Computed values

When Cu1 Ga2 Ru1 (#225) is calculated with r²SCAN, the enthalpy of formation is -0.14 eV/atom. We ran PET-OMat-S (machine-learned potential) on Pt6Si3Ge (C2/m) and found that its enthalpy of formation is -0.61 eV/atom. We ran r²SCAN on Al1 Hf1 Ni6 (#187) and found that its enthalpy of formation is -0.39 eV/atom. When half-Heusler ErPtBi is calculated with PBEsol, the enthalpy of formation is -0.96 eV/atom. We ran PBEsol on Cr10 Cu1 Mn1 (#12) and found that its enthalpy of formation is 0.11 eV/atom. When In3GaTeSeS2 (Cm) is calculated with rVV10, the enthalpy of formation is -0.50 eV/atom. We ran MACE-MPA-0 (machine-learned potential) on Ir1 Ru1 (#59) and found that its enthalpy of formation is -0.01 eV/atom. When Mg6 Sr1 Y1 (#123) is calculated with LDA, the enthalpy of formation is -0.02 eV/atom.